compound & symmetry & case & method & density of electronic states g(E) within roughly 0.2 eV on either side of the Fermi level [states/eV per atom] \\
\hline
zinc-blende BiIn & - & (110)-oriented surface, 7.3 Å slab & WC & 0.121 \\
PdPtSTe & R3m & sheet, 2 layers & DFT (LDA) & 0.547 \\